DFT results

Within r2SCAN, Sr4Rh3Zn in Pmm2 is found to have a single-crystal elastic constant C11 of 93.0 GPa, a single-crystal elastic constant C12 of 17.5 GPa, a single-crystal elastic constant C13 of 34.0 GPa, a single-crystal elastic constant C22 of 67.6 GPa, a single-crystal elastic constant C23 of 30.7 GPa and a single-crystal elastic constant C33 of 49.4 GPa.
Ba₂CeTcO₆ in Fm-3m, no. 225 was studied in r2SCAN, where its 5p-projected electron count per Ba site in the occupied bands equals 5.9, its barycentre of the filled part of the Ba 5p band referenced to the valence band edge Ev equals -12.60 eV, its 5d-projected electron count per Ce site in the occupied bands equals 1.5, its barycentre of the filled part of the Ce 5d band referenced to the valence band edge Ev equals -4.19 eV, its 4f-projected electron count per Ce site in the occupied bands equals 1.0 and its barycentre of the filled part of the Ce 4f band referenced to the valence band edge Ev equals -2.75 eV.
Within r2SCAN, wurtsalt ZnZrN₂ is found to have an effective mass of electrons of 1.40 m₀.
Within HSE06, Tl₂LaHoS₄ in P2/m, no. 10 (remark: 4f levels left out) is found to have a calculated smallest direct gap of 2.46 eV, a calculated band gap with SOC of 2.05 eV and a calculated lowest direct energy gap with spin–orbit effects of 2.46 eV.
Ti3Rh2Ir in P4/mmm was studied in r2SCAN (remark: metallic, and in good metals electrons carry most of the heat), where its K/μ equals 2.92, its longitudinal acoustic velocity equals 5.47 km/s, its shear wave velocity equals 2.66 km/s, its Debye-averaged speed of sound equals 2.98 km/s, its ΘD equals 362 K and its minimum lattice thermal conductivity equals 1.0 W/m-K.
CuAu14Sb in Amm2 was studied in r2SCAN, where its mean Bader effective charge QB of Cu equals 0.37 e, its mean Bader effective charge QB of Au equals -0.07 e and its mean Bader effective charge QB of Sb equals 0.60 e.
YNi4Au8 in I4/mmm was studied in r2SCAN, where its V/N equals 16.2 Å3/atom.
Within r2SCAN+rVV10 shifted to the HSE06 gap, SrErInCl₆ in P-31c, no. 163 is found to have a n(E ⊥ c) at 589 nm of 1.83 and a refractive index for 589 nm light polarised parallel to the c-axis of 1.81.
RuCu₂Zn₅ in I4/mmm, no. 139 was studied in r2SCAN, where its electronic DOS at the Fermi energy equals 0.31 per eV per atom.
LiAc₄PtO₈ in Cmmm, no. 65 was studied in HSE06, where its calculated band gap equals 1.61 eV.
Within r2SCAN+rVV10, BaSrCdAsP in Cmc2₁, no. 36 is found to have an energy separation between the two highest valence bands of 0.10 eV.
Within r2SCAN, Na₂TlSbCl₆ in R3, no. 146 is found to have a r²SCAN energy gap without spin-orbit interaction of 3.57 eV.